Task: estimate the r²SCAN result for a (10-11)-oriented Fe6 Ge6 Zr1 surface (space group P6/mmm, #191) (7.6 Å film) (remark: not the ground state).
Answer: density of states within about 0.2 eV of the Fermi level 0.556 states/eV per atom, spin polarisation near the Fermi level -12.84 % and largest spin moment on one atom 2.896 μB

Q: What does GGA-PBEsol give for Ge6 Ti5 Zr5 (space group Amm2, #38)?
A: The density of states within about 0.4 eV of the Fermi level is 0.635 states/eV per atom.

Q: What does PET-OMAD-S (machine-learned potential) give for the (010) surface of NbW3Mo8 (space group Cmmm) (14.1 Å film)?
A: The surface energy is 3.8 J/m2.

Q: What does r²SCAN give for a film, in (10-10) orientation, of Al3 Ir1 Nb2 (about 9 Å thick (on the ordered crystal's own axes), with Co for the outermost Al) (remark: doubtful: the cell isn't fully relaxed)?
A: The density of states within about 0.2 eV of the Fermi level is 0.421 states/eV per atom, the spin polarisation near the Fermi level is 0.87 % and the largest spin moment on one atom is 1.953 μB.

Task: estimate the PET-MAD-S 1.6 (machine-learned potential) result for Pd substituting for Au in BaAuSn3 (space group I4mm) (1 in 5).
Answer: substitution energy -0.7 eV

Task: estimate the r2SCAN+D3(BJ)-ATM result for V substituting for Si in AlSiCN (space group P3m1) (1 in 18).
Answer: net spin moment of the cell 1 μB and largest spin moment on one atom 0.751 μB

Q: What does HSE give for a (100)-oriented Al1 Ba1 Mg1 Pt2 surface (space group I-4m2, #119) (8.6 Å film) (remark: doubtful: it includes the strain energy of another functional's geometry)?
A: The surface energy is 0.9 J/m2.

Q: What does GGA-PBEsol give for neutral H(i) in Na10 Sn12 Sr1 (space group I-43m, #217) (46-atom cell)?
A: The computed widest gap near the Fermi level is 0.550 eV and the computed gap between filled and empty levels is 0.000 eV.

Task: estimate the r²SCAN result for a (11-20)-oriented Ag3 Ni3 Sn2 surface (space group R-3m, #166) (10.9 Å film).
Answer: density of states within about 0.2 eV of the Fermi level 0.476 states/eV per atom

Task: estimate the SOGGA result for a film, in (111) orientation, of Fe1 Ga6 Y2 (about 15 Å thick (on the ordered crystal's own axes), with In for the outermost Ga).
Answer: work function 4.3 eV

Task: estimate the HSE result for Cd(Ag) in Ag1 C2 N2 Na1 (space group R-3m, #166) (1 in 4).
Answer: computed gap between filled and empty levels 0.000 eV

Q: What does HSE give for Al5 Co4 Si1 (space group C2/m, #12)?
A: The density of states within about 0.2 eV of the Fermi level is 0.386 states/eV per atom.